First-principles data

bare GaAs(110), surface As atom (bonded to 3 Ga, and to Si of the adsorbate; 0.3 Å below the adsorbate-free surface's top heavy atom) beside the adsorbed product of the step Si2Cl6 → SiCl3* + SiCl3* (SiCl3 = trichlorosilyl), coverage 0.74 per nm² by r2SCAN on r2SCAN+rVV10 geometries (remark: the product may have lower forms) → Bader effective charge of arsenic in the ground state -0.79 e, As Bader charge (core-hole state, incl. hole charge) -0.93 e